Simulation summary

[scalar-relativistic r2SCAN] an isolated pair of neutral Bi atoms, lowest electronic state found, spin-unrestricted: expectation value of S² (0.45 Å apart) = 0.00, expectation value of S² (0.5 Å apart) = 6.01, expectation value of S² (0.6 Å apart) = 0.00, expectation value of S² (0.7 Å apart) = 2.00, expectation value of S² (0.8 Å apart) = 6.01, expectation value of S² (0.9 Å apart) = 0.48
[scalar-relativistic r2SCAN] C–Ru pair (neutral atoms, isolated), lowest electronic state found, unrestricted calculation: expectation value of S² (0.45 Å apart) = 0.00, expectation value of S² (0.5 Å apart) = 0.00, expectation value of S² (0.6 Å apart) = 0.00, expectation value of S² (0.7 Å apart) = 2.00, expectation value of S² (0.8 Å apart) = 0.00, expectation value of S² (0.9 Å apart) = 0.00
[scalar-relativistic r2SCAN] Mg–Tc pair (neutral atoms, isolated), lowest electronic state found, unrestricted calculation: expectation value of S² (0.5 Å apart) = 0.89, expectation value of S² (0.6 Å apart) = 0.88, expectation value of S² (0.7 Å apart) = 1.91, expectation value of S² (0.8 Å apart) = 3.80, expectation value of S² (0.9 Å apart) = 1.01, expectation value of S² (1 Å apart) = 0.76
[scalar-relativistic r2SCAN] an isolated pair of neutral N and Rb atoms, lowest electronic state found, spin-unrestricted: expectation value of S² (1.6 Å apart) = 0.00, expectation value of S² (1.8 Å apart) = 2.01, expectation value of S² (2 Å apart) = 2.01, expectation value of S² (2.2 Å apart) = 2.02
[scalar-relativistic r2SCAN] an isolated pair of neutral Te and Lu atoms, lowest electronic state found, spin-unrestricted: expectation value of S² (0.9 Å apart) = 0.75, expectation value of S² (1 Å apart) = 3.76, expectation value of S² (1.1 Å apart) = 3.76, expectation value of S² (1.2 Å apart) = 3.76, expectation value of S² (1.3 Å apart) = 3.76, expectation value of S² (1.4 Å apart) = 0.83
[scalar-relativistic r2SCAN] Rb–I pair (neutral atoms, isolated), lowest electronic state found, unrestricted calculation: expectation value of S² (0.3 Å apart) = 2.02, expectation value of S² (0.35 Å apart) = 2.01, expectation value of S² (0.4 Å apart) = 0.00, expectation value of S² (0.45 Å apart) = 2.00, expectation value of S² (0.5 Å apart) = 12.01, expectation value of S² (0.6 Å apart) = 2.01
[scalar-relativistic r2SCAN] Mn–Tc pair (neutral atoms, isolated), lowest electronic state found, unrestricted calculation: expectation value of S² (2 Å apart) = 4.73
[scalar-relativistic r2SCAN] Rb–Rh pair (neutral atoms, isolated), lowest electronic state found, unrestricted calculation: expectation value of S² (0.7 Å apart) = 0.00, expectation value of S² (0.8 Å apart) = 0.00, expectation value of S² (0.9 Å apart) = 0.00, expectation value of S² (1 Å apart) = 0.00, expectation value of S² (1.1 Å apart) = 0.00, expectation value of S² (1.2 Å apart) = 0.00
[scalar-relativistic r2SCAN] an isolated pair of neutral F and Mg atoms, lowest electronic state found, spin-unrestricted: expectation value of S² (1.5 Å apart) = 0.75
[scalar-relativistic r2SCAN] Ne–Rb pair (neutral atoms, isolated), lowest electronic state found, unrestricted calculation: expectation value of S² (0.5 Å apart) = 0.76, expectation value of S² (0.6 Å apart) = 0.76, expectation value of S² (0.7 Å apart) = 0.76, expectation value of S² (0.8 Å apart) = 0.76, expectation value of S² (0.9 Å apart) = 0.76, expectation value of S² (1 Å apart) = 0.75
[scalar-relativistic r2SCAN] an isolated pair of neutral Y and Nb atoms, lowest electronic state found, spin-unrestricted: expectation value of S² (0.3 Å apart) = 1.00, expectation value of S² (0.4 Å apart) = 2.00, expectation value of S² (0.45 Å apart) = 0.00, expectation value of S² (0.5 Å apart) = 0.00, expectation value of S² (0.6 Å apart) = 0.00, expectation value of S² (0.7 Å apart) = 0.00
[scalar-relativistic r2SCAN] Si–Rb pair (neutral atoms, isolated), lowest electronic state found, unrestricted calculation: expectation value of S² (1.8 Å apart) = 0.77, expectation value of S² (2 Å apart) = 0.77, expectation value of S² (2.2 Å apart) = 3.75, expectation value of S² (2.4 Å apart) = 3.75, expectation value of S² (2.6 Å apart) = 3.75
[scalar-relativistic r2SCAN] H–Zn pair (neutral atoms, isolated), lowest electronic state found, unrestricted calculation: expectation value of S² (0.25 Å apart) = 0.76, expectation value of S² (0.3 Å apart) = 0.76, expectation value of S² (0.35 Å apart) = 0.76, expectation value of S² (0.4 Å apart) = 0.76, expectation value of S² (0.45 Å apart) = 0.76, expectation value of S² (0.5 Å apart) = 0.76
[scalar-relativistic r2SCAN] Be–Kr pair (neutral atoms, isolated), lowest electronic state found, unrestricted calculation: expectation value of S² (0.1 Å apart) = 2.01, expectation value of S² (0.125 Å apart) = 2.01, expectation value of S² (0.15 Å apart) = 2.01, expectation value of S² (0.2 Å apart) = 2.01, expectation value of S² (0.25 Å apart) = 2.01, expectation value of S² (0.3 Å apart) = 2.02
[scalar-relativistic r2SCAN] K–Fe pair (neutral atoms, isolated), lowest electronic state found, unrestricted calculation: expectation value of S² (0.5 Å apart) = 0.76, expectation value of S² (0.6 Å apart) = 0.75, expectation value of S² (0.7 Å apart) = 0.75, expectation value of S² (0.8 Å apart) = 0.75, expectation value of S² (0.9 Å apart) = 0.75, expectation value of S² (1 Å apart) = 0.75
[scalar-relativistic r2SCAN] an isolated pair of neutral F and Nb atoms, lowest electronic state found, spin-unrestricted: expectation value of S² (0.5 Å apart) = 0.00, expectation value of S² (0.6 Å apart) = 0.00, expectation value of S² (0.7 Å apart) = 2.00, expectation value of S² (0.8 Å apart) = 2.00, expectation value of S² (0.9 Å apart) = 2.00, expectation value of S² (1 Å apart) = 2.00
[scalar-relativistic r2SCAN] Cr–Ag pair (neutral atoms, isolated), lowest electronic state found, unrestricted calculation: expectation value of S² (0.25 Å apart) = 1.11, expectation value of S² (0.3 Å apart) = 0.75, expectation value of S² (0.35 Å apart) = 3.75, expectation value of S² (0.4 Å apart) = 3.75, expectation value of S² (0.45 Å apart) = 3.76, expectation value of S² (0.5 Å apart) = 3.76
[scalar-relativistic r2SCAN] Mg–Bi pair (neutral atoms, isolated), lowest electronic state found, unrestricted calculation: expectation value of S² (0.6 Å apart) = 0.76, expectation value of S² (0.7 Å apart) = 0.76, expectation value of S² (0.8 Å apart) = 0.76, expectation value of S² (0.9 Å apart) = 0.76, expectation value of S² (1 Å apart) = 0.76, expectation value of S² (1.1 Å apart) = 0.76
[scalar-relativistic r2SCAN] Li–O pair (neutral atoms, isolated), lowest electronic state found, unrestricted calculation: expectation value of S² (0.6 Å apart) = 0.75, expectation value of S² (0.7 Å apart) = 0.75, expectation value of S² (0.8 Å apart) = 0.75, expectation value of S² (0.9 Å apart) = 0.75, expectation value of S² (1 Å apart) = 0.75, expectation value of S² (1.1 Å apart) = 0.76
[scalar-relativistic r2SCAN] Sr–Y pair (neutral atoms, isolated), lowest electronic state found, unrestricted calculation: expectation value of S² (1.3 Å apart) = 3.76, expectation value of S² (1.4 Å apart) = 3.76, expectation value of S² (1.5 Å apart) = 3.76, expectation value of S² (1.6 Å apart) = 3.76, expectation value of S² (1.8 Å apart) = 3.77, expectation value of S² (2 Å apart) = 3.78
[scalar-relativistic r2SCAN] Ag–Cs pair (neutral atoms, isolated), lowest electronic state found, unrestricted calculation: expectation value of S² (0.35 Å apart) = 0.00, expectation value of S² (0.4 Å apart) = 0.00, expectation value of S² (0.45 Å apart) = 0.00, expectation value of S² (0.5 Å apart) = 0.00, expectation value of S² (0.6 Å apart) = 3.01, expectation value of S² (0.7 Å apart) = 6.01
[scalar-relativistic r2SCAN] an isolated pair of neutral Ga and W atoms, lowest electronic state found, spin-unrestricted: expectation value of S² (0.8 Å apart) = 0.76, expectation value of S² (0.9 Å apart) = 0.76, expectation value of S² (1 Å apart) = 0.76, expectation value of S² (1.1 Å apart) = 3.78, expectation value of S² (1.2 Å apart) = 3.78, expectation value of S² (1.3 Å apart) = 3.78
[scalar-relativistic r2SCAN] La–Hg pair (neutral atoms, isolated), lowest electronic state found, unrestricted calculation: expectation value of S² (0.4 Å apart) = 0.76, expectation value of S² (0.45 Å apart) = 0.76, expectation value of S² (0.5 Å apart) = 0.75, expectation value of S² (0.6 Å apart) = 0.75, expectation value of S² (0.7 Å apart) = 3.76, expectation value of S² (0.8 Å apart) = 3.80
[scalar-relativistic r2SCAN] Ge–Ba pair (neutral atoms, isolated), lowest electronic state found, unrestricted calculation: expectation value of S² (0.7 Å apart) = 6.02, expectation value of S² (0.8 Å apart) = 0.00, expectation value of S² (0.9 Å apart) = 0.00, expectation value of S² (1 Å apart) = 0.00, expectation value of S² (1.1 Å apart) = 0.00, expectation value of S² (1.2 Å apart) = 0.00
[scalar-relativistic r2SCAN] Mn–Co pair (neutral atoms, isolated), lowest electronic state found, unrestricted calculation: expectation value of S² (2 Å apart) = 12.18
[scalar-relativistic r2SCAN] H–Au pair (neutral atoms, isolated), lowest electronic state found, unrestricted calculation: expectation value of S² (0.3 Å apart) = 0.00, expectation value of S² (0.35 Å apart) = 0.00, expectation value of S² (0.4 Å apart) = 0.00, expectation value of S² (0.45 Å apart) = 0.00, expectation value of S² (0.5 Å apart) = 0.00, expectation value of S² (0.6 Å apart) = 0.00
[scalar-relativistic r2SCAN] Ne–Ge pair (neutral atoms, isolated), lowest electronic state found, unrestricted calculation: expectation value of S² (0.45 Å apart) = 2.01, expectation value of S² (0.5 Å apart) = 2.01, expectation value of S² (0.6 Å apart) = 0.00, expectation value of S² (0.7 Å apart) = 2.08, expectation value of S² (0.8 Å apart) = 2.01, expectation value of S² (0.9 Å apart) = 2.01
[scalar-relativistic r2SCAN] isolated neutral Si–Si atom pair, lowest electronic state found, unrestricted calculation: expectation value of S² (0.9 Å apart) = 0.00, expectation value of S² (1 Å apart) = 0.00, expectation value of S² (1.1 Å apart) = 0.00, expectation value of S² (1.2 Å apart) = 0.00, expectation value of S² (1.3 Å apart) = 0.00, expectation value of S² (1.4 Å apart) = 0.00
[scalar-relativistic r2SCAN] Se–La pair (neutral atoms, isolated), lowest electronic state found, unrestricted calculation: expectation value of S² (1.3 Å apart) = 3.76, expectation value of S² (1.4 Å apart) = 3.76, expectation value of S² (1.5 Å apart) = 1.22, expectation value of S² (1.6 Å apart) = 1.01, expectation value of S² (1.8 Å apart) = 0.75, expectation value of S² (2 Å apart) = 0.75
[scalar-relativistic r2SCAN] Ge–Cs pair (neutral atoms, isolated), lowest electronic state found, unrestricted calculation: expectation value of S² (0.3 Å apart) = 3.76, expectation value of S² (0.35 Å apart) = 0.75, expectation value of S² (0.4 Å apart) = 3.75, expectation value of S² (0.45 Å apart) = 3.75, expectation value of S² (0.5 Å apart) = 1.75, expectation value of S² (0.6 Å apart) = 8.75
[scalar-relativistic r2SCAN] Rb–Au pair (neutral atoms, isolated), lowest electronic state found, unrestricted calculation: expectation value of S² (2.4 Å apart) = 0.00
[scalar-relativistic r2SCAN] Ti–Rb pair (neutral atoms, isolated), lowest electronic state found, unrestricted calculation: expectation value of S² (2 Å apart) = 3.79, expectation value of S² (2.2 Å apart) = 3.80, expectation value of S² (2.4 Å apart) = 3.81, expectation value of S² (2.6 Å apart) = 3.82, expectation value of S² (2.8 Å apart) = 3.83